First-principles data

crystal, symmetry, method, first-shell ⟨d⟩ at the Sc site [Å]
KNbO6Sc2, C2/m, r²SCAN, 2.273